First-principles data

When RuCoPbO6 (space group P312) (at 8 GPa) is calculated with r²SCAN (remark: without LO-TO splitting), the highest Γ-point phonon frequency is 693 cm⁻¹.
When LiSrP (space group R3̄m, #166) is calculated with HSE06, the theoretical minimum direct band gap is 2.053 eV.
When LiTiPdAl (space group F-43m) is calculated with RPA@r²SCAN, the ΔEf is -0.6 eV atom⁻¹.
When ZnAl₂Se₂S₂ (space group P2, #3) is calculated with LDA+U (remark: doubtful), the mh* (harmonic average over directions) is 0.473 mₑ.